Simulation summary

crystal  symmetry  case  theory  remark  result
α-Al₂O₃  -  Y_Al-Hf_Al, in its lowest form at each charge  DFT-HSE06  not checked against measurements  lowest principal value of the defect elastic dipole, q = +1, Fermi energy at the valence-band maximum (expansion positive) 32.2 eV; P_2 (principal elastic dipole components ordered P_1 ≤ P_2 ≤ P_3, positive = expansive), q = +1, E_F = E_VBM 39.8 eV; largest principal elastic dipole component, q = +1, Fermi level referenced to and set at the VBM (positive sign for lattice dilation) 39.8 eV
α-GaN  -  Liᵢ-Cd_Ga, in its lowest form at each charge  DFT-r2SCAN  not checked against measurements  minimum principal component of the elastic dipole tensor for q = 0 (positive = expansive) 14.9 eV; intermediate eigenvalue of the elastic dipole tensor in charge state 0 (positive for lattice expansion) 15.7 eV; P_1 in the 0 charge state (elastic dipole principal values ordered P_1 ≥ P_2 ≥ P_3, positive for dilatation of the crystal) 16.3 eV
zincblende SiC  -  vanadium substituting for Si, in its lowest form at each charge  DD-r²SCAN  not checked against measurements  minimum principal component of the elastic dipole tensor for q = 0 (positive = expansive) 4.8 eV; intermediate eigenvalue of the elastic dipole tensor in charge state 0 (positive for lattice expansion) 4.8 eV; P_1 in the 0 charge state (elastic dipole principal values ordered P_1 ≥ P_2 ≥ P_3, positive for dilatation of the crystal) 7.3 eV
C  #227  Al_C-Al_C, in its lowest form at each charge  DD-r²SCAN  -  lowest principal value of the defect elastic dipole, q = +1, Fermi energy at the valence-band maximum (expansion positive) 22.4 eV; P_2 (principal elastic dipole components ordered P_1 ≤ P_2 ≤ P_3, positive = expansive), q = +1, E_F = E_VBM 54.6 eV; largest principal elastic dipole component, q = +1, Fermi level referenced to and set at the VBM (positive sign for lattice dilation) 63.6 eV